First-principles data

| Compound | Symmetry | Functional | Spin-only magnetisation [T] |
|---|---|---|---|
| Ga7Fe5La | Imm2 | r2SCAN with spin–orbit coupling | 0.71 |